| compound | space group | case | method | remark | result | observed |
|---|---|---|---|---|---|---|
| Hf₃ZrO₈ | I4̄2m | -2% [001] uniaxial strain | PET-MAD-S 1.6 (machine-learned potential) | - | E_strain 4.388 meV per atom; longitudinal stress in uniaxial tension (+) or compression (−) -6.522 GPa | - |
| zinc-blende BN | - | - | WC | - | hole effective mass mh* harmonically averaged over directions 0.521 m_0 | - |
| V2AlO4 | I41/amd | -1.5% biaxial strain in the (001) plane | PBE | doubtful | density of states N(E) averaged over approximately EF ± 0.4 eV 0.346 states/eV per atom | - |
| Cr₂O₃S₃ | Cmm2 | - | PBE+D3(BJ) | - | atomic volume 24.8 A^3/atom | - |
| ZrTiSi₂ | Pmc2₁ | - | rev-vdW-DF2 | doubtful: it includes the strain energy of another functional's geometry | ΔEf -0.82 eV per atom | - |
| WSSe | - | nanosheet, +1.5% in-plane biaxial strain | WC | - | calculated lowest direct band-gap energy E_dir 1.623 eV | - |
| monoclinic InSe | - | - | LDA | - | frequency of the lowest Γ-point optical mode (negative values denote imaginary frequencies) 48.90 cm-1 | - |
| Ti2Si3C5 | P3m1 | +0.5% uniaxial strain along [0001] | PBEsol | - | E_strain 0.272 meV per atom; longitudinal stress in uniaxial tension (+) or compression (−) 1.529 GPa | - |
| CsTiBr₃ | P6₃/mmc | under biaxial strain of +2% in the (0001) plane | PBEsol | doubtful: the k-mesh, or the interpolation on it, may be too coarse | total magnetic moment per atom 0.28 μB/atom | - |
| simple cubic BaBiO₃ | - | initial space group R32 | MACE-MPA-0 (machine-learned potential) | - | ΔEf -1.96 eV per atom | - |
| Ga₂AlAs₃ | P3m1 | - | LAK | - | calculated lowest direct band-gap energy E_dir 1.633 eV | - |
| CaZn₃O₄ | Pm | - | PBE | - | crystal density 4.573 g/cm3; mean nearest-neighbour distance 2.018 angstrom; a 5.392 angstrom; cell length b 3.416 angstrom; c lattice constant 5.918 angstrom; cell angle beta (conventional cell) 90.69 ° | - |
| CoNi₂Cu | C2/m | under biaxial strain of +2% in the (001) plane | LDA | - | density of states N(E) averaged over approximately EF ± 0.2 eV 1.140 states/eV per atom; mean Fermi speed 2.479 10⁵ m/s; degree of spin polarisation around EF -68.21 %; maximum local spin moment 1.575 μ_B | - |
| MgCd₂ZnO₄ | P3m1 | under biaxial strain of -1.2% in the (101̄0) plane | PBE | - | E_strain 1.616 meV per atom; ⟨σ∥⟩ (tension positive) -1.537 GPa | - |
| LiBSe₂ | Cm | at 15 GPa | PBEsol | - | a 6.673 angstrom; cell length b 3.141 angstrom; c lattice constant 5.846 angstrom; crystal density 5.056 g/cm3; mean nearest-neighbour distance 2.014 angstrom; shortest Li–X distance (X in the first shell) 2.384 angstrom | - |
| cubic ZnS | - | - | r2SCAN | - | static εr 8.5 | static permittivity = 8.6 (β, 300 K) |